Crystal & Symmetry & Case & Functional & Remark & Result \\
\hline
Y5Sb3 & P63/mcm, hexagonal & neutral Y vacancy (V_Y) (15-fold site), 32-atom host supercell & HSE06 hybrid DFT & - & density of states within about 0.4 eV of the Fermi energy 0.632 states/eV per atom \\
Ti12Al4C7P & P-6m2, hexagonal & well-separated dopants & rev-vdW-DF2 & - & density of states within about 0.4 eV of the Fermi energy 0.358 states/eV per atom \\
HfZrSbAs & P-3m1, trigonal & Zn substitutional on As (Zn_As) (next to 6 Zr), 1/8 substitution & optB88-vdW & - & density of states within about 0.4 eV of the Fermi energy 0.435 states/eV per atom \\
CoTeI & Pmmn & neutral I vacancy, 24-atom cell & r2SCAN meta-GGA & - & density of states within about 0.4 eV of the Fermi energy 0.384 states/eV per atom \\
MnIr3 & Pm-3m, cubic & - & DFT-LDA & - & density of states within about 0.4 eV of the Fermi energy 0.994 states/eV per atom; spin polarisation near the Fermi level 22.10 %; largest local spin magnetic moment μ_spin 2.010 μB; MAE (positive for easy axis) 0.000 meV per atom; magneto-crystalline anisotropy energy (MAE) per volume (positive values favour an easy axis) 0.000 MJ/m³; atomic orbital magnetic moment (most magnetic element) 0.119 μB \\
Sc8As4S3 & C2/m & neutral As-on-S antisite (site 1 of 2), 30-atom cell & HLE17 & - & density of states within about 0.4 eV of the Fermi energy 0.507 states/eV per atom \\
CoSn & Pm-3m, cubic & - & OFR2 & - & density of states within about 0.4 eV of the Fermi energy 0.723 states/eV per atom; spin polarisation near the Fermi level -50.55 %; largest local spin magnetic moment μ_spin 0.863 μB \\
V2CoAl & I4/mmm & neutral V vacancy (next to 4 Al, 2 Co and 8 V), 32-atom cell & r2SCAN meta-GGA & doubtful & density of states within about 0.4 eV of the Fermi energy 0.742 states/eV per atom; spin polarisation near the Fermi level 7.26 %; total spin magnetic moment of the cell 7.555 μB; largest local spin magnetic moment μ_spin 1.000 μB \\
fluorite-type PtAl2 & Fm-3m & Cu substituting for Al, 1 in 16 & r2SCAN+SOC & - & density of states within about 0.4 eV of the Fermi energy 0.383 states/eV per atom \\
BiGaSnTe & R3m, rhombohedral & P substitutional on Sn (P_Sn), 1/7 substitution & MS0 & - & density of states within about 0.4 eV of the Fermi energy 0.164 states/eV per atom \\
hexagonal nickel nitride & - & Cu substitutional on Ni (Cu_Ni), 1/18 substitution & r2SCAN+rVV10 & - & density of states within about 0.4 eV of the Fermi energy 0.577 states/eV per atom \\
YCu6O8 & Fm-3m & neutral O vacancy, 60-atom cell & LDA+U & - & density of states within about 0.4 eV of the Fermi energy 0.441 states/eV per atom \\
B20 PtAl & P213 & Ga substituting for Pt, 1 in 16 & HSE06 hybrid DFT & - & density of states within about 0.4 eV of the Fermi energy 0.157 states/eV per atom \\
MoPt2Si2Ge & Pmc21, orthorhombic & - & TM & - & density of states within about 0.4 eV of the Fermi energy 0.236 states/eV per atom \\
TaV5Rh2 & P-4m2, tetragonal & neutral Ta-on-Rh antisite defect (Ta_Rh), 32-atom host supercell & HSE06 hybrid DFT & - & density of states within about 0.4 eV of the Fermi energy 0.562 states/eV per atom \\
Ti2Ni & Fd-3m, cubic & - & DFT-LDA & - & density of states within about 0.4 eV of the Fermi energy 1.511 states/eV per atom \\
RbAgF3 & I4/mcm & O substituting for F (site 2 of 2), 4.17% O & DFT (PBEsol) & - & density of states within about 0.4 eV of the Fermi energy 0.353 states/eV per atom \\
Ti2AlN & P63/mmc & Sb substituting for Ti, 1 in 16 & r2SCAN meta-GGA & - & density of states within about 0.4 eV of the Fermi energy 0.428 states/eV per atom \\
La2AsSe & P4/mmm, tetragonal & S substitutional on Se (S_Se), 1/8 substitution & DFT (PBEsol) & - & density of states within about 0.4 eV of the Fermi energy 0.385 states/eV per atom \\
Sr8Pd5Au & I-4, tetragonal & neutral Au-on-Pd antisite defect (Au_Pd) (site 2 of 2), 28-atom host supercell & HISS & - & density of states within about 0.4 eV of the Fermi energy 0.434 states/eV per atom \\
PdCuAl2 & P4/mmm, tetragonal & neutral Cu vacancy (V_Cu), 32-atom host supercell & r2SCAN meta-GGA & - & density of states within about 0.4 eV of the Fermi energy 0.206 states/eV per atom \\
InBi4Te7 & P-3m1, trigonal & neutral Te-on-Bi antisite defect (Te_Bi) (site 1 of 2), 36-atom host supercell & HSE06+D3(BJ) & doubtful: the average over energy may be far from the value at the Fermi level itself, and can even change the other way & density of states within about 0.4 eV of the Fermi energy 0.166 states/eV per atom \\
SrPt3Ga2 & P6/mmm, hexagonal & - & TM & - & density of states within about 0.4 eV of the Fermi energy 0.291 states/eV per atom \\
MgV4GaC2 & P-6m2, hexagonal & neutral Ga-on-Mg antisite defect (Ga_Mg), 32-atom host supercell & DFT (PBEsol) & - & density of states within about 0.4 eV of the Fermi energy 0.579 states/eV per atom \\